Calculated properties

Crystal  Space group  Theory  Result
Li3CuFe2O6 (lithium copper iron oxide)  C2/m, no. 12  r2SCAN+U  density 4.52 g/cm³; energy above competing phases 29 meV/atom
Rb2Gd3AsS4  R3m, no. 160  PBE  net magnetic moment 0.00 μB per atom